slab model of the monoclinic ZrO2 (111) surface (P21/c, free-standing, 6 cation layers), clean surfaces, 1 substitutional La_Zr and 1 H interstitial in a 49 Å² lateral cell, dopants in the second cation layer
functional: LDA on r²SCAN+rVV10 geometries
remark: not checked against measurements
dopant solution energy (H2O and hexagonal La2O3 consumed, monoclinic ZrO2 formed): -0.339 eV per La
dopant-induced shift in the vacuum-level step ΔE_vac (dopant side minus far side): 0.02 eV